A Ga atom (with a share of the trapped electrons; neighbours O at 1.90, 1.97 and 2.02 Å; nearest metal In at 3.17 Å; 1.74 Å from the defect) at an O vacancy (charge 0; the missing O was bonded to 1 In and 2 Ga; nearest metals Ga at 1.7 Å, Ga at 2.0 Å, In at 2.4 Å, In at 2.9 Å and Ga at 3.7 Å) in a-InGaO (In:Ga = 2:1) was studied in r2SCAN (remark: such values missed their lab check; a learned potential made the glass; it may ionize in a larger cell), where its quadrupole coupling C_Q of ⁷¹Ga equals -15.9 MHz and its field-gradient asymmetry η equals 0.80.